Calculated properties

La3Pd4 in R-3, rhombohedral, r2SCAN lattice parameters and atomic positions by DFT (PBEsol) => product of bulk resistivity and electron mean free path for current along a, with constant mean free path 34.6 ×10⁻¹⁶ Ω m², ρλ along the c axis at constant λ 16.6 ×10⁻¹⁶ Ω m², resistivity-mean free path product ρλ in the constant-λ approximation (from the orientationally averaged conductivity) 25.4 ×10⁻¹⁶ Ω m²
rock-salt TiN in Fm-3m, cubic by r2SCAN (VASP) (remark: not checked against measurements) => ρλ at constant λ 6.01 ×10⁻¹⁶ Ω m²
Rh8Zn5B4 in Cmmm, orthorhombic, structure optimized with r2SCAN, axes chosen so that b > a > c by DFT (r2SCAN) => product of bulk resistivity and electron mean free path for current along a, with constant mean free path 20.6 ×10⁻¹⁶ Ω m², ρ₀λ product along b (constant mean free path approximation) 33.5 ×10⁻¹⁶ Ω m², ρλ along the c axis at constant λ 12.1 ×10⁻¹⁶ Ω m², resistivity-mean free path product ρλ in the constant-λ approximation (from the orientationally averaged conductivity) 18.6 ×10⁻¹⁶ Ω m²
Y3Ni6Al2 in Im-3m, cubic, r2SCAN lattice parameters and atomic positions by DFT (PBEsol) => ρλ at constant λ 25.8 ×10⁻¹⁶ Ω m²
YPd2In in Fm-3m, r2SCAN structure by hybrid DFT (HSE06) (remark: the lattice has imaginary phonons at 295 K in one or more functionals) => ρλ at constant λ 10.4 ×10⁻¹⁶ Ω m²
Ta2V3Si in P63/mmc, hexagonal, r2SCAN lattice parameters and atomic positions by DFT (r2SCAN) => product of bulk resistivity and electron mean free path for current along a, with constant mean free path 14.8 ×10⁻¹⁶ Ω m², ρλ along the c axis at constant λ 9.14 ×10⁻¹⁶ Ω m², resistivity-mean free path product ρλ in the constant-λ approximation (from the orientationally averaged conductivity) 12.3 ×10⁻¹⁶ Ω m²
mitrofanovite Pt3Te4, r2SCAN lattice parameters and atomic positions by r2SCAN + spin-orbit coupling (remark: without dispersion, so weakly bound layers or chains may lie too far apart) => product of bulk resistivity and electron mean free path for current along a, with constant mean free path 17.3 ×10⁻¹⁶ Ω m², ρλ along the c axis at constant λ 58.7 ×10⁻¹⁶ Ω m², resistivity-mean free path product ρλ in the constant-λ approximation (from the orientationally averaged conductivity) 22.6 ×10⁻¹⁶ Ω m²
Th3P4-type La3Se4, r2SCAN lattice parameters and atomic positions by LAK (remark: without dispersion, so weakly bound layers or chains may lie too far apart) => ρλ at constant λ 25.8 ×10⁻¹⁶ Ω m²